{"formula": "diamond (carbon)", "case": "boron–vacancy defect pair (B_C–V_C), charge 0, spin 1/2, about Cs symmetry, nucleus: C with 4 C at 1.51 to 1.56 Å, 1.51 Å from the atom with the most spin, mean of 2 alike", "xc": "DD-PBE0 on HSE06 geometries", "remark": "may be spin-contaminated", "¹³C isotropic hyperfine parameter a_iso [MHz]": -13.6, "dipolar ¹³C hyperfine coupling constant T (A∥ = a_iso + 2T) [MHz]": 1.36, "Voronoi spin population of the atom [electrons]": 0.000}
{"formula": "4H-carborundum", "case": "fluorine–nitrogen defect pair (F_C–N_C), 4H polytype, charge +1, spin 1/2, on the hexagonal site of C and the quasi-cubic site of C, about C1 symmetry, nucleus: C with 4 Si at 1.88 Å, 4.93 Å from the atom with the most spin", "xc": "HSE06 hybrid DFT", "remark": "this charge is never the stable one", "¹³C isotropic hyperfine parameter a_iso [MHz]": 32.0, "dipolar ¹³C hyperfine coupling constant T (A∥ = a_iso + 2T) [MHz]": 2.85, "Voronoi spin population of the atom [electrons]": 0.033, "integrated s spin density inside the atomic PAW sphere [electrons]": 0.005, "p-orbital spin population in the atom's PAW sphere [electrons]": 0.015}